Calculated properties

DFT-r2SCAN run on tetragonal Ba2MgAu4Ge3 (space group P-4m2) finished: formation energy = -0.6 eV per atom
DFT-r2SCAN run on orthorhombic Hf7Co2Bi2 (space group Imm2) finished: NN Hf–Co separation = 2.50 Å, NN Hf–Bi separation = 2.97 Å